Computed values

orthorhombic CuSiTi [Pnma] | r²SCAN | mean linear CTE at room temperature: 9.9 ×10⁻⁶ K⁻¹ | linear thermal expansivity α averaged over the range 300–1000 K: 10.9 ×10⁻⁶ K⁻¹ | fully quasi-harmonic thermal expansion coefficient at room temperature: 10.3 ×10⁻⁶ K⁻¹ | electronic contribution to the thermal expansion coefficient: 0.2 ×10⁻⁶ K⁻¹ | thermodynamic Gruneisen parameter (300 K): 1.70 | thermal pressure coefficient at room temperature: 4.6 MPa/K
CaMg3O4 [Cmmm] | r²SCAN | vibrational frequency with the highest IR intensity: 288 cm-1 | band strength A of the most intense IR absorption: 1105 km/mol | total integrated IR intensity: 5130 km/mol | highest longitudinal-optic (LO) polar mode frequency: 682 cm-1
Ag2MgGeS4 [I-4] | r²SCAN | square root of the c-axis mean-square displacement (MSD) of Ag at 298 K: 0.183 Å | rms thermal displacement of Ag atoms normal to the c axis at 298 K: 0.178 Å | square root of the c-axis mean-square displacement (MSD) of Mg at 298 K: 0.125 Å | rms thermal displacement of Mg atoms normal to the c axis at 298 K: 0.128 Å | square root of the c-axis mean-square displacement (MSD) of Ge at 298 K: 0.104 Å | rms thermal displacement of Ge atoms normal to the c axis at 298 K: 0.103 Å
Ga2Te3 [Imm2] | r²SCAN | refractive index na (E ∥ a): 3.122 | refractive index for polarisation parallel to the b-axis: 3.103 | refractive index for polarisation parallel to the c-axis: 3.098
tetragonal AlGaSe4Zn [I-4], temperature: 600 K | r²SCAN | phonon frequency at which cumulative κ_lat reaches 50% of the total: 44 cm-1 | phonon frequency at which cumulative κ_lat reaches 90% of the total: 85 cm-1
monoclinic CrMgO7P2 [C2] | r2SCAN+U and HSE06 | elastic tensor component C46: 23.4 GPa
hexagonal S4Ta3 [P6_3/m] | r²SCAN | Ta–S nearest-neighbor distance: 2.46 Å
Ga7BN8 [Cm] | r²SCAN | CBM shift per unit temperature at room temperature excluding lattice expansion: -0.17 meV/K | zero-point shift ΔE_CBM excluding lattice expansion: -105 meV | conduction band edge shift at room temperature (fixed lattice): -132 meV
cubic AlGa7Sb8 [F-43m] | r2SCAN+rVV10 and r2SCAN | Fröhlich polaron constant α of conduction electrons: 0.021 | polaron binding energy E_pol (electron): 0.62 meV | electron polaron effective mass: 0.037 mₑ | Fröhlich polaron coupling constant for holes: 0.058 | hole polaron binding energy: 1.7 meV | effective mass of the hole polaron: 0.31 mₑ
orthorhombic Ba2O9SrTi3 [Cmm2] | r²SCAN | powder SHG coefficient: 11.8 pm/V | maximum SHG coefficient d for parallel pump and harmonic polarizations: 14.3 pm/V | Miller δ: 0.130 pm/V
orthorhombic MgS2Zn [Pna2_1] | r²SCAN | maximum phonon wavenumber: 406 cm-1 | frequency of the highest longitudinal optical (LO) mode at the Γ point: 406 cm-1 | ⟨ωph⟩: 230 cm-1 | θD (from mean phonon frequency): 441 K | largest phonon DOS gap: 22 cm-1 | vibrational energy at 0 K: 42.7 meV per atom
A15 Nb3Pt [Pm-3n], temperature: 600 K | r²SCAN (remark: metallic, and in good metals electrons carry most of the heat; by PBEsol + spin-orbit coupling, their part is 2.6 W/(m K) at 300 K; the lattice part leaves out scattering by electrons, so may be too high) | lattice thermal conductivity κL: 6.4 W/m·K | lattice thermal conductivity κ_pure of isotopically pure material: 6.4 W/m·K | lattice thermal conductivity of a polycrystal with 100 nm grains: 5.0 W/m·K | thermal diffusivity of the lattice: 2.7 mm²/s | isochoric heat capacity per unit volume: 2.37 MJ/(m³ K) | heat-capacity-weighted anharmonic phonon linewidth as a percentage of frequency: 1.3
tetragonal lanthanum oxide chloride, holes | r2SCAN + SOC | Seebeck coefficient at 900 K and a carrier concentration of 1e+18 cm⁻³: 865 uV/K | Seebeck coefficient at 900 K and a carrier concentration of 1e+19 cm⁻³: 667 uV/K | Seebeck coefficient at 900 K and a carrier concentration of 1e+20 cm⁻³: 468 uV/K | Seebeck coefficient at 900 K and a carrier concentration of 1e+21 cm⁻³: 272 uV/K
cubic rubidium hexabromotitanate(IV) (Rb2TiBr6) [Fm-3m], electron transport | r2SCAN + SOC (remark: The undoped crystal's own electrons and holes change the coefficient by 10 μV/K or more up to 10¹⁸ per cm³ at 900 K, and the second set's often at heavier doping and lower temperature too. Those values hang on the gap, and on giving electrons and holes the same relaxation time. r2SCAN usually makes a gap too narrow. HSE06 gives these bands a gap of 2.51 eV) | Seebeck coefficient at 900 K and a carrier concentration of 1e+18 cm⁻³: -803 uV/K | Seebeck coefficient at 900 K and a carrier concentration of 1e+19 cm⁻³: -620 uV/K | Seebeck coefficient at 900 K and a carrier concentration of 1e+20 cm⁻³: -422 uV/K | Seebeck coefficient at 900 K and a carrier concentration of 1e+21 cm⁻³: -223 uV/K
chalcopyrite AgAlS2 [I-42d] | r²SCAN | fixed-lattice dE_VBM/dT at room temperature: 0.29 meV/K | fixed-lattice zero-point renormalisation of the valence band edge: 84 meV | valence band edge shift at room temperature (fixed lattice): 140 meV
orthorhombic Co3Pt5 [Cmmm] | r²SCAN | F_vib(50 K): 26 meV per atom | F_vib(100 K): 22 meV per atom | F_vib(200 K): 1 meV per atom | F_vib(298 K): -31 meV per atom | F_vib(600 K): -174 meV per atom | F_vib(1000 K): -423 meV per atom